Simulation summary

According to HSE06 with spin–orbit coupling, mobile holes (h⁺) in In₂Se₃ (diindium triselenide) (Imm2) has a Seebeck coefficient at room temperature and a carrier concentration of 1e+18 cm⁻³ of 575 uV/K, a Seebeck coefficient at room temperature and a carrier concentration of 1e+19 cm⁻³ of 376 uV/K, a Seebeck coefficient at room temperature and a carrier concentration of 1e+20 cm⁻³ of 181 uV/K and a Seebeck coefficient at room temperature and a carrier concentration of 1e+21 cm⁻³ of 35 uV/K.
According to r2SCAN with spin–orbit coupling, mobile holes (h⁺) in YGaO₃ (C2/c) has a Seebeck coefficient at room temperature and a carrier concentration of 1e+18 cm⁻³ of 629 uV/K, a Seebeck coefficient at room temperature and a carrier concentration of 1e+19 cm⁻³ of 432 uV/K, a Seebeck coefficient at room temperature and a carrier concentration of 1e+20 cm⁻³ of 239 uV/K and a Seebeck coefficient at room temperature and a carrier concentration of 1e+21 cm⁻³ of 83 uV/K.
According to HSE06 with spin–orbit coupling, electron transport in Pt₃In₇ (Im3̄m) has a Seebeck coefficient at room temperature and a carrier concentration of 1e+18 cm⁻³ of 1 uV/K, a Seebeck coefficient at room temperature and a carrier concentration of 1e+19 cm⁻³ of 1 uV/K, a Seebeck coefficient at room temperature and a carrier concentration of 1e+20 cm⁻³ of 0 uV/K and a Seebeck coefficient at room temperature and a carrier concentration of 1e+21 cm⁻³ of 2 uV/K.
According to HSE06 with spin–orbit coupling, electrons in Ag2CdSnTe2Se2 (Fmm2) has a Seebeck coefficient at room temperature and a carrier concentration of 1e+18 cm⁻³ of -172 uV/K, a Seebeck coefficient at room temperature and a carrier concentration of 1e+19 cm⁻³ of -61 uV/K and a Seebeck coefficient at room temperature and a carrier concentration of 1e+20 cm⁻³ of -39 uV/K.
According to r2SCAN with spin–orbit coupling, mobile holes (h⁺) in CaHfGeO₅ (C2/c) has a Seebeck coefficient at room temperature and a carrier concentration of 1e+18 cm⁻³ of 686 uV/K, a Seebeck coefficient at room temperature and a carrier concentration of 1e+19 cm⁻³ of 488 uV/K, a Seebeck coefficient at room temperature and a carrier concentration of 1e+20 cm⁻³ of 294 uV/K and a Seebeck coefficient at room temperature and a carrier concentration of 1e+21 cm⁻³ of 111 uV/K.
At the HSE06 with spin–orbit coupling level, mobile holes (h⁺) in Sr₃Ga₂As₄ (C2/c) shows a Seebeck coefficient at room temperature and a carrier concentration of 1e+18 cm⁻³ of 354 uV/K, a Seebeck coefficient at room temperature and a carrier concentration of 1e+19 cm⁻³ of 172 uV/K and a Seebeck coefficient at room temperature and a carrier concentration of 1e+20 cm⁻³ of 56 uV/K.
According to HSE06 with spin–orbit coupling, electron transport in Sc₂O₂Se (P6₃/mmc) has a Seebeck coefficient at room temperature and a carrier concentration of 1e+18 cm⁻³ of -510 uV/K, a Seebeck coefficient at room temperature and a carrier concentration of 1e+19 cm⁻³ of -314 uV/K, a Seebeck coefficient at room temperature and a carrier concentration of 1e+20 cm⁻³ of -137 uV/K and a Seebeck coefficient at room temperature and a carrier concentration of 1e+21 cm⁻³ of -35 uV/K.
According to HSE06 with spin–orbit coupling, electron transport in BaGaAlO₄ (C2) has a Seebeck coefficient at room temperature and a carrier concentration of 1e+18 cm⁻³ of -382 uV/K, a Seebeck coefficient at room temperature and a carrier concentration of 1e+19 cm⁻³ of -194 uV/K and a Seebeck coefficient at room temperature and a carrier concentration of 1e+20 cm⁻³ of -58 uV/K.
At the r2SCAN with spin–orbit coupling level, electron transport in Ca₂CrN₃ (P1̄) (remark: The undoped crystal's own electrons and holes change the coefficient by 10 μV/K or more up to 10¹⁹ per cm³ at 900 K, and the second set's often at heavier doping and lower temperature too. Those values hang on the gap, and on giving electrons and holes the same relaxation time. r2SCAN usually makes a gap too narrow. HSE06 gives these bands a gap of 2.04 eV) shows a Seebeck coefficient at room temperature and a carrier concentration of 1e+18 cm⁻³ of -636 uV/K, a Seebeck coefficient at room temperature and a carrier concentration of 1e+19 cm⁻³ of -438 uV/K, a Seebeck coefficient at room temperature and a carrier concentration of 1e+20 cm⁻³ of -246 uV/K and a Seebeck coefficient at room temperature and a carrier concentration of 1e+21 cm⁻³ of -84 uV/K.
According to r2SCAN with spin–orbit coupling, mobile holes (h⁺) in BaZr(BO₃)₂ (barium zirconium borate) (R3̄c) has a Seebeck coefficient at room temperature and a carrier concentration of 1e+18 cm⁻³ of 651 uV/K, a Seebeck coefficient at room temperature and a carrier concentration of 1e+19 cm⁻³ of 453 uV/K, a Seebeck coefficient at room temperature and a carrier concentration of 1e+20 cm⁻³ of 258 uV/K and a Seebeck coefficient at room temperature and a carrier concentration of 1e+21 cm⁻³ of 91 uV/K.
At the r2SCAN with spin–orbit coupling level, mobile holes (h⁺) in Mg₃Nb₂O₈ (C2/m) shows a Seebeck coefficient at room temperature and a carrier concentration of 1e+18 cm⁻³ of 754 uV/K, a Seebeck coefficient at room temperature and a carrier concentration of 1e+19 cm⁻³ of 556 uV/K, a Seebeck coefficient at room temperature and a carrier concentration of 1e+20 cm⁻³ of 358 uV/K and a Seebeck coefficient at room temperature and a carrier concentration of 1e+21 cm⁻³ of 165 uV/K.
According to HSE06 with spin–orbit coupling, holes in La2SiO4(CO3) (P-1) has a Seebeck coefficient at room temperature and a carrier concentration of 1e+18 cm⁻³ of 630 uV/K, a Seebeck coefficient at room temperature and a carrier concentration of 1e+19 cm⁻³ of 432 uV/K, a Seebeck coefficient at room temperature and a carrier concentration of 1e+20 cm⁻³ of 240 uV/K and a Seebeck coefficient at room temperature and a carrier concentration of 1e+21 cm⁻³ of 80 uV/K.
According to HSE06 with spin–orbit coupling, mobile holes (h⁺) in MgWO₄ (magnesium tungsten oxide) (P2/c) has a Seebeck coefficient at room temperature and a carrier concentration of 1e+18 cm⁻³ of 608 uV/K, a Seebeck coefficient at room temperature and a carrier concentration of 1e+19 cm⁻³ of 411 uV/K, a Seebeck coefficient at room temperature and a carrier concentration of 1e+20 cm⁻³ of 224 uV/K and a Seebeck coefficient at room temperature and a carrier concentration of 1e+21 cm⁻³ of 104 uV/K.
At the r2SCAN with spin–orbit coupling level, electrons in CdZrF6 (Fm-3m) shows a Seebeck coefficient at room temperature and a carrier concentration of 1e+18 cm⁻³ of -447 uV/K, a Seebeck coefficient at room temperature and a carrier concentration of 1e+19 cm⁻³ of -253 uV/K, a Seebeck coefficient at room temperature and a carrier concentration of 1e+20 cm⁻³ of -91 uV/K and a Seebeck coefficient at room temperature and a carrier concentration of 1e+21 cm⁻³ of -18 uV/K.
According to r2SCAN with spin–orbit coupling, holes in CuGe2P3 (Cc) (remark: The undoped crystal's own electrons and holes change the coefficient by 10 μV/K or more up to 10¹⁸ per cm³ at 300 K, up to 10¹⁹ at 600 K and up to 10²⁰ at 900 K, and the second set's often at heavier doping and lower temperature too. Those values, of which some even have their sign reversed, hang on the gap, and on giving electrons and holes the same relaxation time. r2SCAN usually makes a gap too narrow. HSE06 gives these bands a gap of 0.64 eV) has a Seebeck coefficient at room temperature and a carrier concentration of 1e+18 cm⁻³ of 371 uV/K, a Seebeck coefficient at room temperature and a carrier concentration of 1e+19 cm⁻³ of 228 uV/K, a Seebeck coefficient at room temperature and a carrier concentration of 1e+20 cm⁻³ of 98 uV/K and a Seebeck coefficient at room temperature and a carrier concentration of 1e+21 cm⁻³ of 32 uV/K.
At the r2SCAN with spin–orbit coupling level, electrons in LiLa2NbO6 (P21/c) shows a Seebeck coefficient at room temperature and a carrier concentration of 1e+18 cm⁻³ of -628 uV/K, a Seebeck coefficient at room temperature and a carrier concentration of 1e+19 cm⁻³ of -430 uV/K, a Seebeck coefficient at room temperature and a carrier concentration of 1e+20 cm⁻³ of -241 uV/K and a Seebeck coefficient at room temperature and a carrier concentration of 1e+21 cm⁻³ of -102 uV/K.
According to r2SCAN with spin–orbit coupling, electron transport in MgMoN₂ (P6₃/mmc) (remark: The undoped crystal's own electrons and holes change the coefficient by 10 μV/K or more up to 10¹⁹ per cm³ at 900 K, and the second set's often at heavier doping and lower temperature too. Those values hang on the gap, and on giving electrons and holes the same relaxation time. r2SCAN usually makes a gap too narrow. HSE06 gives these bands a gap of 1.24 eV) has a Seebeck coefficient at room temperature and a carrier concentration of 1e+18 cm⁻³ of -612 uV/K, a Seebeck coefficient at room temperature and a carrier concentration of 1e+19 cm⁻³ of -414 uV/K, a Seebeck coefficient at room temperature and a carrier concentration of 1e+20 cm⁻³ of -216 uV/K and a Seebeck coefficient at room temperature and a carrier concentration of 1e+21 cm⁻³ of -47 uV/K.
At the r2SCAN with spin–orbit coupling level, holes in Be2Ge2As3P (C2) (remark: The undoped crystal's own electrons and holes change the coefficient by 10 μV/K or more up to 10¹⁸ per cm³ at 900 K, and the second set's often at heavier doping and lower temperature too. Those values hang on the gap, and on giving electrons and holes the same relaxation time. r2SCAN usually makes a gap too narrow. HSE06 gives these bands a gap of 1.24 eV) shows a Seebeck coefficient at room temperature and a carrier concentration of 1e+18 cm⁻³ of 399 uV/K, a Seebeck coefficient at room temperature and a carrier concentration of 1e+19 cm⁻³ of 225 uV/K, a Seebeck coefficient at room temperature and a carrier concentration of 1e+20 cm⁻³ of 101 uV/K and a Seebeck coefficient at room temperature and a carrier concentration of 1e+21 cm⁻³ of 36 uV/K.
According to r2SCAN with spin–orbit coupling, electron transport in Y₄Zr₃O₁₂ (P1̄) has a Seebeck coefficient at room temperature and a carrier concentration of 1e+18 cm⁻³ of -587 uV/K, a Seebeck coefficient at room temperature and a carrier concentration of 1e+19 cm⁻³ of -390 uV/K, a Seebeck coefficient at room temperature and a carrier concentration of 1e+20 cm⁻³ of -202 uV/K and a Seebeck coefficient at room temperature and a carrier concentration of 1e+21 cm⁻³ of -72 uV/K.
At the r2SCAN with spin–orbit coupling level, electron transport in geikielite (magnesium metatitanate) (R3̄) (remark: The electrons are so heavy that they may hop rather than move in bands, which the calculation assumes) shows a Seebeck coefficient at room temperature and a carrier concentration of 1e+18 cm⁻³ of -827 uV/K, a Seebeck coefficient at room temperature and a carrier concentration of 1e+19 cm⁻³ of -629 uV/K, a Seebeck coefficient at room temperature and a carrier concentration of 1e+20 cm⁻³ of -430 uV/K and a Seebeck coefficient at room temperature and a carrier concentration of 1e+21 cm⁻³ of -232 uV/K.
At the r2SCAN with spin–orbit coupling level, electron transport in pyrite-type platinum dibismuthide (Pa3̄) (remark: The undoped crystal's own electrons and holes change the coefficient by 10 μV/K or more up to 10²¹ per cm³ at 300 K, up to 10²¹ at 600 K and up to 10²¹ at 900 K, and the second set's often at heavier doping and lower temperature too. Those values, of which some even have their sign reversed, hang on the overlap, and on giving electrons and holes the same relaxation time. HSE06 gives these bands no gap) shows a Seebeck coefficient at room temperature and a carrier concentration of 1e+18 cm⁻³ of 9 uV/K, a Seebeck coefficient at room temperature and a carrier concentration of 1e+19 cm⁻³ of 8 uV/K, a Seebeck coefficient at room temperature and a carrier concentration of 1e+20 cm⁻³ of 6 uV/K and a Seebeck coefficient at room temperature and a carrier concentration of 1e+21 cm⁻³ of -16 uV/K.
According to r2SCAN with spin–orbit coupling, electron transport in tetragonal yttrium digermanate has a Seebeck coefficient at room temperature and a carrier concentration of 1e+18 cm⁻³ of -398 uV/K, a Seebeck coefficient at room temperature and a carrier concentration of 1e+19 cm⁻³ of -208 uV/K and a Seebeck coefficient at room temperature and a carrier concentration of 1e+20 cm⁻³ of -66 uV/K.
According to r2SCAN with spin–orbit coupling, holes in Sr(OH)Cl·4H2O (P-1) (remark: The holes are so heavy that they may hop rather than move in bands, which the calculation assumes) has a Seebeck coefficient at room temperature and a carrier concentration of 1e+18 cm⁻³ of 774 uV/K, a Seebeck coefficient at room temperature and a carrier concentration of 1e+19 cm⁻³ of 575 uV/K, a Seebeck coefficient at room temperature and a carrier concentration of 1e+20 cm⁻³ of 376 uV/K and a Seebeck coefficient at room temperature and a carrier concentration of 1e+21 cm⁻³ of 172 uV/K.
According to r2SCAN with spin–orbit coupling, electrons in CsSmO2 (P63/mmc) has a Seebeck coefficient at room temperature and a carrier concentration of 1e+18 cm⁻³ of -516 uV/K, a Seebeck coefficient at room temperature and a carrier concentration of 1e+19 cm⁻³ of -320 uV/K, a Seebeck coefficient at room temperature and a carrier concentration of 1e+20 cm⁻³ of -141 uV/K and a Seebeck coefficient at room temperature and a carrier concentration of 1e+21 cm⁻³ of -35 uV/K.
At the HSE06 with spin–orbit coupling level, electrons in Sb2AsSe2 (C2/m) shows a Seebeck coefficient at room temperature and a carrier concentration of 1e+18 cm⁻³ of -374 uV/K, a Seebeck coefficient at room temperature and a carrier concentration of 1e+19 cm⁻³ of -187 uV/K and a Seebeck coefficient at room temperature and a carrier concentration of 1e+20 cm⁻³ of -68 uV/K.
At the r2SCAN with spin–orbit coupling level, electrons in NaPb2IO6 (P21/c) shows a Seebeck coefficient at room temperature and a carrier concentration of 1e+18 cm⁻³ of -509 uV/K, a Seebeck coefficient at room temperature and a carrier concentration of 1e+19 cm⁻³ of -314 uV/K, a Seebeck coefficient at room temperature and a carrier concentration of 1e+20 cm⁻³ of -140 uV/K and a Seebeck coefficient at room temperature and a carrier concentration of 1e+21 cm⁻³ of -62 uV/K.
According to HSE06 with spin–orbit coupling, electron transport in Sr(N₃)₂ (strontium diazide) (Fddd) has a Seebeck coefficient at room temperature and a carrier concentration of 1e+18 cm⁻³ of -481 uV/K, a Seebeck coefficient at room temperature and a carrier concentration of 1e+19 cm⁻³ of -286 uV/K, a Seebeck coefficient at room temperature and a carrier concentration of 1e+20 cm⁻³ of -116 uV/K and a Seebeck coefficient at room temperature and a carrier concentration of 1e+21 cm⁻³ of -31 uV/K.
At the r2SCAN with spin–orbit coupling level, holes in Zn3(AsO4)2·8H2O (C2/m) (remark: The holes are so heavy that they may hop rather than move in bands, which the calculation assumes) shows a Seebeck coefficient at room temperature and a carrier concentration of 1e+18 cm⁻³ of 722 uV/K, a Seebeck coefficient at room temperature and a carrier concentration of 1e+19 cm⁻³ of 524 uV/K, a Seebeck coefficient at room temperature and a carrier concentration of 1e+20 cm⁻³ of 326 uV/K and a Seebeck coefficient at room temperature and a carrier concentration of 1e+21 cm⁻³ of 132 uV/K.
At the r2SCAN with spin–orbit coupling level, electrons in ZrO2 (P42/nmc) shows a Seebeck coefficient at room temperature and a carrier concentration of 1e+18 cm⁻³ of -491 uV/K, a Seebeck coefficient at room temperature and a carrier concentration of 1e+19 cm⁻³ of -296 uV/K, a Seebeck coefficient at room temperature and a carrier concentration of 1e+20 cm⁻³ of -123 uV/K and a Seebeck coefficient at room temperature and a carrier concentration of 1e+21 cm⁻³ of -43 uV/K.
At the r2SCAN with spin–orbit coupling level, mobile holes (h⁺) in CdAlCl₄ (P1̄) (remark: The holes are so heavy that they may hop rather than move in bands, which the calculation assumes) shows a Seebeck coefficient at room temperature and a carrier concentration of 1e+18 cm⁻³ of 748 uV/K, a Seebeck coefficient at room temperature and a carrier concentration of 1e+19 cm⁻³ of 550 uV/K, a Seebeck coefficient at room temperature and a carrier concentration of 1e+20 cm⁻³ of 352 uV/K and a Seebeck coefficient at room temperature and a carrier concentration of 1e+21 cm⁻³ of 155 uV/K.
According to HSE06 with spin–orbit coupling, electron transport in Cs₃AuGe₄ (Pmmn) has a Seebeck coefficient at room temperature and a carrier concentration of 1e+18 cm⁻³ of -502 uV/K, a Seebeck coefficient at room temperature and a carrier concentration of 1e+19 cm⁻³ of -306 uV/K, a Seebeck coefficient at room temperature and a carrier concentration of 1e+20 cm⁻³ of -129 uV/K and a Seebeck coefficient at room temperature and a carrier concentration of 1e+21 cm⁻³ of -28 uV/K.
At the HSE06 with spin–orbit coupling level, electrons in LuAgSi (P-62m) shows a Seebeck coefficient at room temperature and a carrier concentration of 1e+18 cm⁻³ of -17 uV/K, a Seebeck coefficient at room temperature and a carrier concentration of 1e+19 cm⁻³ of -17 uV/K, a Seebeck coefficient at room temperature and a carrier concentration of 1e+20 cm⁻³ of -18 uV/K and a Seebeck coefficient at room temperature and a carrier concentration of 1e+21 cm⁻³ of -8 uV/K.